DFT results

Nd2Cu(SO4)2(TeO3)2 [P-1]
functional: DFT (r2SCAN)
Nd root mean square displacement (1D RMSD) at 0 K: 0.033 angstrom
Cu root mean square displacement (1D RMSD) at 0 K: 0.042 angstrom
Te root mean square displacement (1D RMSD) at 0 K: 0.035 angstrom
S root mean square displacement (1D RMSD) at 0 K: 0.043 angstrom
O root mean square displacement (1D RMSD) at 0 K: 0.062 angstrom

Tb(SO4)F·H2O [P2_1/c]
functional: DFT (r2SCAN)
mean Tb on-site force constant: 239 N/m
mean H on-site force constant: 281 N/m
mean S on-site force constant: 1254 N/m
mean O on-site force constant: 420 N/m
mean F on-site force constant: 106 N/m

T′-Sm2CuO4
functional: DFT (r2SCAN)
remark: 4f levels left out
formation energy relative to the convex hull: 0.0 meV atom⁻¹
theoretical density: 7.77 g/cm^3
total magnetic moment without the 4f contribution: 0.00 μB per formula unit

SrCaN2 [C2/m]
functional: r2SCAN and HSE06
ion-clamped dielectric constant: 5.51
lattice contribution to the static dielectric constant: 6.29
n: 2.35
optical birefringence: 0.288
normal-incidence reflectivity from ε_∞: 0.162
electronic polarisability: 11.4 Å³ per formula unit

Mg2NiCr3S8 [R-3m]
functional: DFT (r2SCAN)
vib. free energy (50 K): 46 meV atom⁻¹
vib. free energy (100 K): 44 meV atom⁻¹
vib. free energy (200 K): 32 meV atom⁻¹
vib. free energy (298 K): 11 meV atom⁻¹
vib. free energy (600 K): -93 meV atom⁻¹
vib. free energy (1000 K): -290 meV atom⁻¹

plumboselite (Pb3O2(SeO3)) [Cmc2_1]
functional: r2SCAN+rVV10
average phonon frequency of the Pb atoms: 88 cm⁻¹
average phonon frequency of the Se atoms: 248 cm⁻¹
average phonon frequency of the O atoms: 380 cm⁻¹

PtSnS4 [C2/m]
functional: r2SCAN + spin-orbit coupling
intrinsic S at T = 900 K (DOS scattering model): 340 μV/K

Zn2CrV3O8 [R-3], at a temperature of 300 K
functional: r2SCAN+U
median phonon mean free path for heat conduction: 140 nm
median group velocity v_g of the heat carriers: 3.6 km s⁻¹
median lifetime of heat-carrying phonons: 35 ps

elpasolite Cs2NaYF6 [Fm-3m], electron transport
functional: r2SCAN + spin-orbit coupling
thermoelectric power at 300 K and a carrier density of 1e+18 cm⁻³: -394 μV/K
thermoelectric power at 300 K and a carrier density of 1e+19 cm⁻³: -204 μV/K
thermoelectric power at 300 K and a carrier density of 1e+20 cm⁻³: -64 μV/K

GaSiSe3 [P-31m]
functional: r2SCAN+rVV10 and r2SCAN
ν of the strongest IR band: 424 cm⁻¹
absolute infrared intensity of the most intense band: 611 km/mol
ΣI_IR: 1447 km/mol
highest longitudinal-optic (LO) polar mode frequency: 441 cm⁻¹

BaPdTeO6 [P312], at a temperature of 600 K
functional: DFT (r2SCAN)
median phonon mean free path for heat conduction: 10 nm
median group velocity v_g of the heat carriers: 2.5 km s⁻¹
median lifetime of heat-carrying phonons: 5.4 ps

La3BeInS7 [P6_3]
functional: DFT (r2SCAN)
La root mean square displacement (1D RMSD) at 0 K: 0.039 angstrom
Be root mean square displacement (1D RMSD) at 0 K: 0.071 angstrom
In root mean square displacement (1D RMSD) at 0 K: 0.038 angstrom
S root mean square displacement (1D RMSD) at 0 K: 0.053 angstrom